Relaxed structures from a DFT study of Hf on Mg's site in MgO (Fm-3m)

They can include metastable forms and reference structures, such as a clean host or a free molecule. Learned potentials proposed many of the starting structures, and made any amorphous part.

A periodic cell (HfMg79O80, net moment 2 μB), relaxed in HSE06:
160
Lattice="4.2038 8.4076 -8.4076 8.4076 8.4076 4.2038 8.4076 -8.4076 4.2038" pbc="T T T"
Mg 4.204 6.273 -6.271
O 6.31 6.297 -6.299
Mg 6.357 8.407 -6.269
O 8.441 8.408 -6.277
O 8.388 2.115 -4.207
Mg 10.482 2.111 -4.206
O 2.102 4.204 -4.204
Mg 4.202 4.197 -4.196
O 6.302 4.205 -4.202
Mg 8.403 4.206 -4.204
O 10.502 4.212 -4.203
O 4.203 6.298 -4.194
Mg 6.31 6.303 -4.197
O 8.41 6.304 -4.199
Mg 10.509 6.307 -4.202
O 6.326 8.408 -4.181
Mg 8.421 8.408 -4.191
O 10.518 8.408 -4.195
O 8.41 10.511 -4.199
Mg 10.509 10.508 -4.202
O 10.502 12.604 -4.203
Mg 6.306 0 -2.102
O 8.4 0 -2.102
Mg 10.509 0 -2.122
O 2.101 2.099 -2.101
Mg 4.208 2.099 -2.098
O 6.306 2.101 -2.102
Mg 8.403 2.099 -2.106
O 10.51 2.099 -2.103
Mg 12.612 2.134 -2.068
O 14.718 2.111 -2.096
O 4.203 4.201 -2.101
Mg 6.306 4.202 -2.102
O 8.408 4.201 -2.103
Mg 10.507 4.207 -2.103
O 12.61 4.213 -2.094
Mg 14.716 4.207 -2.101
O 6.306 6.302 -2.102
Mg 8.409 6.301 -2.103
O 10.511 6.307 -2.1
Mg 12.611 6.308 -2.098
O 14.707 6.305 -2.104
Mg 6.306 8.408 -2.102
O 8.412 8.408 -2.099
Mg 10.514 8.408 -2.098
O 12.611 8.408 -2.1
Mg 14.704 8.408 -2.11
Mg 8.409 10.514 -2.103
O 10.511 10.508 -2.1
Mg 12.611 10.507 -2.098
O 14.707 10.51 -2.104
Mg 10.507 12.608 -2.103
O 12.61 12.602 -2.094
Mg 14.716 12.608 -2.101
O 12.684 0 -2.003
O 18.762 8.408 -0.072
Mg 6.311 -2.106 0.001
O 8.409 -2.1 -0.003
Mg 10.507 -2.099 0.001
Hf 0 0 0
Mg 4.247 0 0.014
O 6.315 0 0.003
Mg 8.41 0 -0.005
O 10.51 0 -0.004
Mg 12.62 0 0.025
Mg 2.129 2.11 0.002
O 4.223 2.114 0.003
Mg 6.311 2.106 0.001
O 8.409 2.1 -0.003
Mg 10.507 2.099 0.001
O 12.611 2.11 0.01
Mg 14.717 2.105 0.007
Mg 4.209 4.206 0
O 6.309 4.205 -0.002
Mg 8.409 4.197 -0.008
O 10.509 4.204 0
Mg 12.61 4.211 0.008
O 14.71 4.203 0.002
Mg 16.81 4.202 0
Mg 6.302 6.303 -0.007
O 8.408 6.298 -0.01
Mg 10.511 6.309 -0.001
O 12.61 6.308 0.003
Mg 14.708 6.302 -0.001
O 16.796 6.293 -0.003
Mg 18.89 6.297 -0.002
Mg 8.399 8.408 -0.025
O 10.509 8.408 0.004
Mg 12.609 8.408 0.005
O 14.704 8.408 -0.003
Mg 16.772 8.408 -0.014
Mg 10.511 10.507 -0.001
O 12.61 10.508 0.003
Mg 14.708 10.514 -0.001
O 2.257 -0.001 0.072
O 8.336 8.407 2.003
O 4.204 -4.204 2.102
Mg 6.303 -4.2 2.101
O 8.409 -4.194 2.094
Mg 10.511 -4.2 2.103
Mg 4.213 -2.104 2.106
O 6.312 -2.103 2.104
Mg 8.408 -2.099 2.098
O 10.508 -2.101 2.1
Mg 12.61 -2.106 2.103
Mg 6.315 0 2.11
O 8.408 0 2.1
Mg 10.505 0 2.098
O 12.606 0 2.099
Mg 4.213 2.104 2.106
O 6.311 2.103 2.104
Mg 8.408 2.099 2.098
O 10.508 2.101 2.1
Mg 12.61 2.106 2.103
O 14.713 2.106 2.102
O 4.204 4.204 2.102
Mg 6.303 4.2 2.101
O 8.409 4.194 2.094
Mg 10.512 4.2 2.103
O 12.611 4.207 2.103
Mg 14.713 4.206 2.102
O 16.816 4.207 2.101
O 6.301 6.297 2.096
Mg 8.407 6.273 2.068
O 10.509 6.309 2.103
Mg 12.616 6.309 2.106
O 14.713 6.306 2.102
Mg 16.811 6.309 2.098
O 18.918 6.309 2.101
Mg 10.51 8.408 2.121
O 12.619 8.408 2.102
O 8.407 -6.211 4.204
Mg 8.407 -4.178 4.204
O 10.517 -4.196 4.203
O 8.408 -2.099 4.204
Mg 10.51 -2.101 4.202
O 12.609 -2.104 4.199
Mg 8.408 0 4.204
O 10.501 0 4.195
Mg 12.598 0 4.191
O 14.693 0 4.182
O 8.408 2.099 4.204
Mg 10.51 2.101 4.202
O 12.609 2.104 4.199
Mg 14.709 2.105 4.197
O 16.815 2.11 4.194
Mg 8.408 4.178 4.204
O 10.517 4.196 4.203
Mg 12.616 4.201 4.204
O 14.717 4.203 4.202
Mg 16.816 4.211 4.196
O 8.408 6.211 4.204
Mg 10.536 6.297 4.206
O 12.631 6.293 4.207
Mg 12.602 -2.104 6.302
O 12.578 0 6.277
Mg 14.662 0 6.269
Mg 12.602 2.104 6.302
O 14.709 2.111 6.299
Mg 16.814 2.134 6.271

A periodic cell (HfMg79O80, charge +1, net moment 1 μB), relaxed in HSE06:
160
Lattice="4.2038 8.4076 -8.4076 8.4076 8.4076 4.2038 8.4076 -8.4076 4.2038" pbc="T T T"
O 6.3 6.311 -6.311
Mg 8.419 6.305 -6.299
Mg 6.339 8.408 -6.271
O 8.417 8.408 -6.298
Mg 8.419 10.51 -6.299
Mg 4.203 6.267 -6.241
O 8.395 2.106 -4.206
Mg 10.445 2.14 -4.205
O 2.102 4.204 -4.204
Mg 4.204 4.196 -4.193
O 6.302 4.207 -4.205
Mg 8.397 4.212 -4.204
O 10.513 4.199 -4.205
O 4.202 6.301 -4.191
Mg 6.31 6.305 -4.193
O 8.408 6.304 -4.204
Mg 10.51 6.309 -4.203
O 6.311 8.408 -4.195
Mg 8.416 8.408 -4.196
O 10.512 8.408 -4.202
O 8.408 10.511 -4.204
Mg 10.51 10.506 -4.203
O 10.513 12.616 -4.205
Mg 6.306 0 -2.102
O 8.398 0 -2.097
Mg 10.475 0 -2.068
O 2.097 2.097 -2.096
Mg 4.215 2.102 -2.106
O 6.306 2.103 -2.102
Mg 8.397 2.102 -2.098
O 10.514 2.097 -2.108
O 14.707 2.097 -2.107
O 4.203 4.201 -2.098
Mg 6.306 4.204 -2.102
O 8.409 4.201 -2.106
Mg 10.505 4.209 -2.099
O 12.61 4.199 -2.105
Mg 14.716 4.209 -2.098
O 6.306 6.304 -2.102
Mg 8.409 6.303 -2.107
O 10.512 6.303 -2.105
Mg 12.612 6.309 -2.103
O 14.71 6.303 -2.104
Mg 6.306 8.408 -2.102
O 8.411 8.408 -2.106
Mg 10.516 8.408 -2.107
O 12.613 8.408 -2.105
Mg 14.708 8.408 -2.108
Mg 8.409 10.512 -2.107
O 10.512 10.512 -2.105
Mg 12.612 10.506 -2.103
O 14.71 10.512 -2.104
Mg 10.505 12.606 -2.099
O 12.61 12.616 -2.105
Mg 14.716 12.606 -2.098
O 12.61 0 -2.025
Mg 12.611 2.14 -2.037
Mg 6.311 -2.105 0.002
O 8.408 -2.103 0.001
Mg 10.502 -2.103 0.011
Hf 0 0 0
O 2.179 0 0
Mg 4.24 0 0.002
O 6.309 0 0.003
Mg 8.4 0 0.009
O 10.502 0 0.01
Mg 12.609 0 0.036
Mg 2.167 2.14 0.001
O 4.217 2.106 0.002
Mg 6.311 2.105 0.002
O 8.408 2.104 0.001
Mg 10.502 2.103 0.011
O 12.609 2.106 0.013
Mg 14.717 2.102 0.011
Mg 4.215 4.212 0
O 6.31 4.207 0.001
Mg 8.408 4.196 -0.011
O 10.509 4.204 0
Mg 12.611 4.212 0.011
O 14.709 4.201 -0.001
Mg 16.804 4.196 0
Mg 6.302 6.305 -0.011
O 8.41 6.301 -0.013
Mg 10.517 6.305 -0.011
O 12.611 6.304 -0.001
Mg 14.708 6.303 -0.002
O 16.802 6.301 -0.002
Mg 18.852 6.267 -0.001
Mg 8.41 8.408 -0.036
O 10.517 8.408 -0.01
Mg 12.619 8.408 -0.009
O 14.71 8.408 -0.003
Mg 16.779 8.408 -0.002
O 18.841 8.408 0
Mg 10.517 10.51 -0.011
O 12.611 10.511 -0.001
Mg 14.708 10.512 -0.002
Mg 8.408 6.267 2.037
O 8.409 8.408 2.025
O 4.204 -4.204 2.102
Mg 6.303 -4.198 2.098
O 8.409 -4.208 2.105
Mg 10.514 -4.198 2.099
O 6.309 -2.104 2.104
Mg 8.407 -2.099 2.103
O 10.507 -2.104 2.105
Mg 12.61 -2.105 2.107
Mg 6.311 0 2.108
O 8.406 0 2.105
Mg 10.503 0 2.107
O 12.608 0 2.106
O 6.309 2.104 2.104
Mg 8.407 2.099 2.103
O 10.507 2.104 2.105
Mg 12.61 2.105 2.107
O 14.713 2.103 2.102
O 4.204 4.204 2.102
Mg 6.303 4.198 2.098
O 8.409 4.208 2.105
Mg 10.514 4.198 2.099
O 12.61 4.207 2.106
Mg 14.713 4.204 2.102
O 16.816 4.207 2.098
O 6.312 6.311 2.107
O 10.505 6.311 2.108
Mg 12.622 6.305 2.098
O 14.713 6.304 2.102
Mg 16.804 6.305 2.106
O 18.922 6.311 2.096
Mg 10.544 8.408 2.068
O 12.621 8.408 2.097
O 8.408 -6.319 4.204
Mg 8.408 -4.178 4.204
O 10.506 -4.208 4.205
O 8.408 -2.103 4.204
Mg 10.509 -2.099 4.203
O 12.611 -2.103 4.204
Mg 8.408 0 4.204
O 10.507 0 4.202
Mg 12.603 0 4.196
O 14.709 0 4.195
O 8.408 2.103 4.204
Mg 10.509 2.099 4.203
O 12.611 2.103 4.204
Mg 14.709 2.102 4.193
O 16.817 2.106 4.191
Mg 8.408 4.178 4.204
O 10.506 4.208 4.205
Mg 12.622 4.196 4.204
O 14.717 4.201 4.205
Mg 16.815 4.212 4.193
O 8.408 6.319 4.204
Mg 10.574 6.267 4.205
O 12.624 6.301 4.206
Mg 16.816 2.14 6.241
Mg 12.6 -2.103 6.299
O 12.602 0 6.298
Mg 14.68 0 6.271
Mg 12.6 2.103 6.299
O 14.719 2.097 6.311

A periodic cell (HfMg79O80, charge +2), relaxed in HSE06:
160
Lattice="4.2038 8.4076 -8.4076 8.4076 8.4076 4.2038 8.4076 -8.4076 4.2038" pbc="T T T"
O 6.293 6.317 -6.318
Mg 4.203 6.239 -6.24
Mg 6.371 8.408 -6.24
O 8.407 2.096 -4.205
Mg 10.443 2.169 -4.205
O 2.102 4.204 -4.204
Mg 4.204 4.191 -4.191
O 6.302 4.206 -4.206
Mg 8.395 4.216 -4.204
O 10.515 4.205 -4.205
O 4.203 6.311 -4.203
Mg 6.31 6.3 -4.191
O 8.404 6.308 -4.208
Mg 10.509 6.314 -4.204
O 6.298 8.408 -4.204
Mg 8.421 8.408 -4.193
O 10.508 8.408 -4.206
O 8.404 10.507 -4.208
Mg 10.509 10.501 -4.204
O 10.515 12.61 -4.205
Mg 6.306 0 -2.102
O 8.408 0 -2.11
O 12.611 0 -2.132
O 2.09 2.09 -2.089
Mg 4.217 2.108 -2.106
O 6.306 2.102 -2.102
Mg 8.395 2.108 -2.098
O 10.522 2.09 -2.115
O 14.701 2.09 -2.114
O 4.202 4.202 -2.098
Mg 6.306 4.204 -2.102
O 8.41 4.202 -2.106
Mg 10.503 4.218 -2.098
O 12.61 4.205 -2.108
Mg 14.717 4.218 -2.096
O 6.306 6.306 -2.102
Mg 8.408 6.304 -2.108
O 10.508 6.306 -2.103
Mg 12.611 6.314 -2.102
O 14.712 6.306 -2.101
Mg 6.306 8.408 -2.102
O 8.407 8.408 -2.107
Mg 10.514 8.408 -2.109
O 12.61 8.408 -2.101
Mg 14.706 8.408 -2.107
O 16.815 8.408 -2.095
Mg 8.408 10.511 -2.108
O 10.508 10.509 -2.103
Mg 12.611 10.501 -2.102
O 14.712 10.509 -2.101
Mg 10.503 12.598 -2.098
O 12.61 12.61 -2.108
Mg 14.717 12.598 -2.096
Mg 10.443 0 -2.036
Mg 12.611 2.169 -2.036
Mg 6.312 -2.103 0
O 8.412 -2.1 -0.003
Mg 10.503 -2.107 0.013
Hf 0 0 0
O 2.072 0 0
Mg 4.249 0 0.002
O 6.311 0 -0.001
Mg 8.396 0 0.013
O 10.516 0 0
Mg 12.61 0 0.045
O 4.205 2.096 0.001
Mg 6.312 2.103 0
O 8.412 2.1 -0.003
Mg 10.503 2.107 0.013
O 12.61 2.097 0.001
Mg 14.718 2.108 0.013
Mg 2.168 2.169 0.001
Mg 4.217 4.216 0
O 6.31 4.206 0.002
Mg 8.408 4.191 -0.013
O 10.51 4.204 0
Mg 12.612 4.216 0.013
O 14.709 4.202 -0.002
Mg 16.803 4.191 0
Mg 18.851 6.239 -0.001
Mg 6.302 6.3 -0.013
O 8.409 6.311 -0.001
Mg 10.516 6.301 -0.013
O 12.607 6.308 0.003
Mg 14.707 6.304 -0.001
O 16.814 6.311 -0.001
Mg 8.409 8.408 -0.046
O 10.503 8.408 0
Mg 12.623 8.408 -0.013
O 14.708 8.408 0.001
Mg 16.77 8.408 -0.002
O 18.947 8.408 -0.001
Mg 10.516 10.514 -0.013
O 12.607 10.507 0.003
Mg 14.707 10.511 -0.001
Mg 8.408 6.239 2.036
Mg 10.576 8.408 2.036
O 4.204 -4.204 2.102
Mg 6.302 -4.19 2.096
O 8.409 -4.202 2.107
Mg 10.516 -4.19 2.098
Mg 4.217 -2.107 2.108
O 6.307 -2.101 2.101
Mg 8.408 -2.093 2.102
O 10.511 -2.101 2.103
Mg 12.611 -2.103 2.108
O 4.204 0 2.095
Mg 6.313 0 2.107
O 8.409 0 2.101
Mg 10.505 0 2.109
O 12.612 0 2.107
Mg 4.217 2.107 2.108
O 6.307 2.101 2.101
Mg 8.408 2.093 2.102
O 10.511 2.101 2.103
Mg 12.611 2.103 2.108
O 14.713 2.102 2.102
O 4.204 4.204 2.102
Mg 6.302 4.19 2.096
O 8.409 4.202 2.107
Mg 10.516 4.19 2.098
O 12.609 4.206 2.106
Mg 14.713 4.204 2.102
O 16.817 4.206 2.098
O 6.319 6.317 2.114
O 10.497 6.317 2.115
Mg 12.624 6.3 2.098
O 14.713 6.306 2.102
Mg 16.802 6.3 2.106
O 18.929 6.317 2.089
O 8.408 8.408 2.131
O 12.611 8.408 2.11
O 8.408 -6.335 4.204
Mg 8.408 -4.156 4.204
O 10.504 -4.202 4.205
O 8.408 -2.097 4.204
Mg 10.51 -2.093 4.204
O 12.615 -2.1 4.208
Mg 8.408 0 4.204
O 10.511 0 4.205
Mg 12.598 0 4.192
O 14.721 0 4.204
O 8.408 2.097 4.204
Mg 10.51 2.093 4.204
O 12.615 2.1 4.208
Mg 14.709 2.108 4.191
O 16.816 2.096 4.203
Mg 8.408 4.156 4.204
O 10.504 4.202 4.205
Mg 12.624 4.191 4.204
O 14.717 4.202 4.206
Mg 16.815 4.216 4.191
Mg 10.576 6.239 4.204
O 8.408 6.335 4.204
O 12.612 6.311 4.205
Mg 14.648 0 6.239
Mg 16.816 2.169 6.239
Mg 12.598 -2.107 6.299
Mg 12.598 2.107 6.299
O 14.726 2.09 6.318

A periodic cell (HfMg79O80, charge +2), relaxed in HSE06:
160
Lattice="4.2038 8.4076 -8.4076 8.4076 8.4076 4.2038 8.4076 -8.4076 4.2038" pbc="T T T"
O 6.293 6.317 -6.319
Mg 4.204 6.239 -6.241
Mg 6.372 8.408 -6.241
O 8.407 2.097 -4.206
Mg 10.444 2.169 -4.206
O 2.102 4.204 -4.205
Mg 4.204 4.191 -4.192
O 6.302 4.206 -4.207
Mg 8.395 4.216 -4.205
O 10.516 4.205 -4.206
O 4.203 6.311 -4.204
Mg 6.31 6.3 -4.192
O 8.405 6.308 -4.209
Mg 10.51 6.314 -4.205
O 6.298 8.408 -4.205
Mg 8.421 8.408 -4.193
O 10.509 8.408 -4.206
O 8.405 10.507 -4.209
Mg 10.51 10.501 -4.205
O 10.516 12.61 -4.206
Mg 6.306 0 -2.103
O 8.408 0 -2.111
O 12.612 0 -2.133
O 2.09 2.09 -2.09
Mg 4.217 2.108 -2.107
O 6.306 2.102 -2.103
Mg 8.395 2.108 -2.099
O 10.522 2.09 -2.116
O 14.701 2.09 -2.115
O 4.202 4.202 -2.099
Mg 6.306 4.204 -2.103
O 8.41 4.202 -2.107
Mg 10.504 4.218 -2.099
O 12.611 4.205 -2.109
Mg 14.718 4.218 -2.097
O 6.306 6.306 -2.103
Mg 8.409 6.304 -2.109
O 10.509 6.306 -2.104
Mg 12.612 6.314 -2.103
O 14.713 6.306 -2.102
Mg 6.306 8.408 -2.103
O 8.407 8.408 -2.108
Mg 10.515 8.408 -2.11
O 12.61 8.408 -2.102
Mg 14.706 8.408 -2.108
O 16.816 8.408 -2.096
Mg 8.409 10.511 -2.109
O 10.509 10.509 -2.104
Mg 12.612 10.501 -2.103
O 14.713 10.509 -2.102
Mg 10.504 12.598 -2.099
O 12.611 12.61 -2.109
Mg 14.718 12.598 -2.097
Mg 10.444 0 -2.037
Mg 12.611 2.169 -2.037
Mg 6.313 -2.103 -0.001
O 8.412 -2.1 -0.004
Mg 10.504 -2.107 0.012
Hf 0.001 0 -0.001
O 2.073 0 -0.001
Mg 4.25 0 0.001
O 6.311 0 -0.002
Mg 8.397 0 0.012
O 10.517 0 -0.001
Mg 12.61 0 0.044
O 4.205 2.097 0
Mg 6.313 2.103 -0.001
O 8.412 2.1 -0.004
Mg 10.504 2.107 0.012
O 12.611 2.097 0
Mg 14.718 2.108 0.012
Mg 2.169 2.169 0
Mg 4.217 4.216 -0.001
O 6.31 4.206 0.001
Mg 8.408 4.191 -0.014
O 10.51 4.204 -0.001
Mg 12.612 4.216 0.012
O 14.71 4.202 -0.003
Mg 16.803 4.191 -0.001
Mg 18.851 6.239 -0.002
Mg 6.302 6.3 -0.014
O 8.409 6.311 -0.002
Mg 10.516 6.301 -0.014
O 12.608 6.308 0.002
Mg 14.708 6.304 -0.002
O 16.815 6.311 -0.002
Mg 8.41 8.408 -0.047
O 10.503 8.408 -0.001
Mg 12.623 8.408 -0.014
O 14.709 8.408 0
Mg 16.77 8.408 -0.003
O 18.947 8.408 -0.002
Mg 10.516 10.514 -0.014
O 12.608 10.507 0.002
Mg 14.708 10.511 -0.002
Mg 8.409 6.239 2.035
Mg 10.576 8.408 2.035
O 4.204 -4.204 2.101
Mg 6.302 -4.19 2.095
O 8.409 -4.202 2.106
Mg 10.516 -4.19 2.097
Mg 4.217 -2.107 2.107
O 6.307 -2.101 2.1
Mg 8.408 -2.093 2.101
O 10.511 -2.101 2.102
Mg 12.611 -2.103 2.107
O 4.204 0 2.094
Mg 6.314 0 2.106
O 8.41 0 2.1
Mg 10.505 0 2.108
O 12.613 0 2.106
Mg 4.217 2.107 2.107
O 6.308 2.101 2.1
Mg 8.408 2.093 2.101
O 10.511 2.101 2.102
Mg 12.611 2.103 2.107
O 14.714 2.102 2.101
O 4.204 4.204 2.101
Mg 6.302 4.19 2.095
O 8.409 4.202 2.106
Mg 10.516 4.19 2.097
O 12.61 4.206 2.105
Mg 14.714 4.204 2.101
O 16.818 4.206 2.097
O 6.319 6.317 2.113
O 10.498 6.317 2.114
Mg 12.625 6.3 2.097
O 14.714 6.306 2.101
Mg 16.803 6.3 2.105
O 18.93 6.317 2.088
O 8.409 8.408 2.131
O 12.612 8.408 2.109
O 8.408 -6.335 4.203
Mg 8.408 -4.156 4.203
O 10.504 -4.202 4.204
O 8.408 -2.097 4.203
Mg 10.51 -2.093 4.203
O 12.615 -2.1 4.207
Mg 8.408 0 4.203
O 10.511 0 4.204
Mg 12.599 0 4.191
O 14.722 0 4.203
O 8.408 2.097 4.203
Mg 10.51 2.093 4.203
O 12.615 2.1 4.207
Mg 14.71 2.108 4.19
O 16.817 2.097 4.202
Mg 8.408 4.156 4.203
O 10.504 4.202 4.204
Mg 12.625 4.191 4.203
O 14.718 4.202 4.205
Mg 16.816 4.216 4.19
Mg 10.576 6.239 4.203
O 8.408 6.335 4.203
O 12.613 6.311 4.204
Mg 14.648 0 6.238
Mg 16.816 2.169 6.239
Mg 12.599 -2.107 6.298
Mg 12.599 2.107 6.298
O 14.727 2.09 6.317

A periodic cell (HfMg79O80, charge +1, net moment 1 μB), relaxed in HSE06:
160
Lattice="4.2038 8.4076 -8.4076 8.4076 8.4076 4.2038 8.4076 -8.4076 4.2038" pbc="T T T"
O 6.3 6.311 -6.312
Mg 6.34 8.408 -6.272
O 8.418 8.408 -6.299
Mg 4.203 6.267 -6.242
O 8.395 2.106 -4.207
Mg 10.445 2.14 -4.205
O 2.102 4.204 -4.205
Mg 4.204 4.196 -4.194
O 6.302 4.207 -4.206
Mg 8.397 4.212 -4.205
O 10.513 4.199 -4.206
O 4.202 6.301 -4.192
Mg 6.31 6.305 -4.194
O 8.409 6.304 -4.205
Mg 10.511 6.309 -4.204
O 6.311 8.408 -4.196
Mg 8.417 8.408 -4.197
O 10.513 8.408 -4.203
O 8.409 10.511 -4.205
Mg 10.511 10.506 -4.204
O 10.513 12.616 -4.206
Mg 6.306 0 -2.103
O 8.399 0 -2.098
Mg 10.475 0 -2.069
O 2.098 2.097 -2.097
Mg 4.215 2.102 -2.107
O 6.306 2.103 -2.103
Mg 8.397 2.102 -2.099
O 10.515 2.097 -2.109
O 14.708 2.097 -2.108
O 4.203 4.201 -2.099
Mg 6.306 4.204 -2.103
O 8.409 4.201 -2.107
Mg 10.506 4.209 -2.1
O 12.611 4.199 -2.106
Mg 14.716 4.209 -2.099
O 6.306 6.304 -2.103
Mg 8.41 6.303 -2.108
O 10.512 6.303 -2.106
Mg 12.613 6.309 -2.104
O 14.711 6.303 -2.105
Mg 6.306 8.408 -2.103
O 8.411 8.408 -2.107
Mg 10.516 8.408 -2.108
O 12.614 8.408 -2.106
Mg 14.709 8.408 -2.109
Mg 8.41 10.512 -2.108
O 10.512 10.512 -2.106
Mg 12.613 10.506 -2.104
O 14.711 10.512 -2.105
Mg 10.506 12.606 -2.1
O 12.611 12.616 -2.106
Mg 14.716 12.606 -2.099
O 12.61 0 -2.026
Mg 12.611 2.14 -2.038
Mg 6.311 -2.105 0.001
O 8.409 -2.103 0
Mg 10.503 -2.103 0.01
Hf 0 0 -0.001
O 2.179 0 -0.001
Mg 4.24 0 0.001
O 6.31 0 0.002
Mg 8.4 0 0.008
O 10.502 0 0.009
Mg 12.609 0 0.035
Mg 2.167 2.14 0
O 4.217 2.106 0.001
Mg 6.311 2.105 0.001
O 8.409 2.104 0
Mg 10.503 2.103 0.01
O 12.61 2.106 0.012
Mg 14.718 2.102 0.01
Mg 4.215 4.212 -0.001
O 6.31 4.207 0
Mg 8.408 4.196 -0.012
O 10.51 4.204 -0.001
Mg 12.612 4.212 0.01
O 14.71 4.2 -0.002
Mg 16.805 4.196 -0.001
Mg 6.302 6.305 -0.012
O 8.41 6.301 -0.014
Mg 10.517 6.305 -0.012
O 12.611 6.304 -0.002
Mg 14.709 6.303 -0.003
O 16.803 6.301 -0.003
Mg 18.853 6.267 -0.002
Mg 8.411 8.408 -0.037
O 10.518 8.408 -0.011
Mg 12.62 8.408 -0.01
O 14.71 8.408 -0.004
Mg 16.78 8.408 -0.003
O 18.841 8.407 -0.001
Mg 10.517 10.51 -0.012
O 12.611 10.511 -0.002
Mg 14.709 10.512 -0.003
Mg 8.409 6.267 2.036
O 8.41 8.408 2.024
O 4.204 -4.204 2.101
Mg 6.304 -4.198 2.097
O 8.409 -4.208 2.104
Mg 10.514 -4.198 2.098
Mg 4.215 -2.103 2.108
O 6.309 -2.104 2.103
Mg 8.407 -2.099 2.102
O 10.508 -2.104 2.104
Mg 12.61 -2.105 2.106
Mg 6.311 0 2.107
O 8.406 0 2.104
Mg 10.504 0 2.106
O 12.609 0 2.105
Mg 4.215 2.103 2.108
O 6.309 2.104 2.103
Mg 8.407 2.099 2.102
O 10.508 2.104 2.104
Mg 12.61 2.105 2.106
O 14.714 2.103 2.101
O 4.204 4.204 2.101
Mg 6.304 4.198 2.097
O 8.409 4.208 2.104
Mg 10.514 4.198 2.098
O 12.611 4.207 2.105
Mg 14.714 4.204 2.101
O 16.817 4.207 2.097
O 6.312 6.311 2.106
O 10.505 6.311 2.107
Mg 12.623 6.305 2.097
O 14.714 6.304 2.101
Mg 16.805 6.305 2.105
O 18.922 6.311 2.095
Mg 10.545 8.408 2.067
O 12.621 8.408 2.096
O 8.408 -6.319 4.203
Mg 8.408 -4.178 4.203
O 10.507 -4.208 4.204
O 8.408 -2.103 4.203
Mg 10.509 -2.099 4.202
O 12.611 -2.103 4.203
Mg 8.408 0 4.203
O 10.507 0 4.201
Mg 12.603 0 4.195
O 14.709 0 4.194
O 8.408 2.103 4.203
Mg 10.509 2.099 4.202
O 12.611 2.103 4.203
Mg 14.71 2.102 4.192
O 16.818 2.106 4.19
Mg 8.408 4.178 4.203
O 10.507 4.208 4.204
Mg 12.623 4.196 4.203
O 14.718 4.201 4.204
Mg 16.816 4.212 4.192
O 8.408 6.319 4.203
Mg 10.575 6.267 4.204
O 12.625 6.301 4.205
Mg 16.817 2.141 6.24
Mg 12.601 -2.103 6.298
O 12.602 0 6.297
Mg 14.68 0 6.27
Mg 12.601 2.103 6.298
O 14.72 2.097 6.31
